* CuPt₉Mn₂ (space group P4/mmm): r²SCAN field gradient Vzz (Mn) -0.15 ×10²¹ V/m², field gradient's asymmetry (Mn) 0.00, quadrupole coupling size (Mn) 1.17 MHz, highest NQR line (Mn) 0.350 MHz, field gradient Vzz (Cu) 0.41 ×10²¹ V/m², field gradient's asymmetry (Cu) 0.00
* orthorhombic-I HfO2 (space group Pbca): r²SCAN elastic constant (C11) 409 GPa, elastic constant (C12) 137 GPa, elastic constant (C13) 141 GPa, elastic constant (C22) 394 GPa, elastic constant (C23) 173 GPa, elastic constant (C33) 467 GPa
* Ti2TaSi6 (space group C222): r²SCAN elastic constant (C44) 120 GPa, elastic constant (C55) 119 GPa, elastic constant (C66) 156 GPa
* Ti6CuGa (space group P4/mmm): r²SCAN mean Bader basin volume (Ti) 13.8 Å³, mean Bader basin volume (Cu) 21.3 Å³, mean Bader basin volume (Ga) 22.9 Å³
* Sn₃Ca₂Sr₅N₂ (space group Cmmm): r²SCAN reflectance (450 nm) 39 %, reflectance (550 nm) 40 %, reflectance (633 nm) 37 %, reflectance (650 nm) 37 %
* OsBa₂RbO₅ (space group Immm): r2SCAN shifted to the HSE06 gap refractive index at long wavelengths 2.19, electronic permittivity 4.78, refractive index at 589 nm 2.39, birefringence at long wavelengths 0.328, birefringence at 589 nm 0.651, onset of direct absorption at 1 per μm 2.61 eV
* PbCu₂Se₃O₉ (space group P1̄): r2SCAN+U mean Bader basin volume (Pb) 22.5 Å³, mean Bader basin volume (Cu) 10.4 Å³, mean Bader basin volume (Se) 15.1 Å³, mean Bader basin volume (O) 14.0 Å³
* strontium yttrium tantalate (space group P2₁/c): r2SCAN shifted to the HSE06 gap refractive index at long wavelengths 1.95, electronic permittivity 3.81, refractive index at 589 nm 1.99, birefringence at long wavelengths 0.010, birefringence at 589 nm 0.011, Abbe number 39
* ZnCuSc₂ (space group Fm3̄m): r²SCAN elastic constant (C11) 129 GPa, elastic constant (C12) 68.8 GPa, elastic constant (C44) 63.0 GPa
* AlB2-type yttrium diboride (space group P6/mmm): r²SCAN states at the Fermi level 0.28 per eV per atom
* NpMgSr₂O₆ (space group P2₁/c): r2SCAN+U mean Bader basin volume (Sr) 16.4 Å³, mean Bader basin volume (Mg) 4.7 Å³, mean Bader basin volume (Np) 13.5 Å³, mean Bader basin volume (O) 14.2 Å³
* Sr2ZnF6 (space group Cmce): r²SCAN field gradient Vzz (Sr) -6.07 ×10²¹ V/m², field gradient's asymmetry (Sr) 0.19, quadrupole coupling size (Sr) 44.7 MHz, highest NQR line (Sr) 7.44 MHz, field gradient Vzz (Zn) -6.49 ×10²¹ V/m², field gradient's asymmetry (Zn) 0.55